DFT results

## hexagonal zirconium boride (P6/mmm), Pd_i migration
PBEsol on r2SCAN geometries results
remark: not checked against measurements; may not be converged with the cell's size
solution energy at the highest saddle (against bulk Pd): 10.91 eV

## hexagonal titanium diboride (P6/mmm), Os_i migration
RPBE on r2SCAN geometries results
remark: not checked against measurements; may not be converged with the cell's size
solution energy at the highest saddle (against bulk Os): 12.33 eV

## hexagonal hafnium diboride (P6/mmm), Ti_i migration
optB86b-vdW on r2SCAN geometries results
remark: not checked against measurements; may not be converged with the cell's size
solution energy at the highest saddle (against bulk Ti): 12.83 eV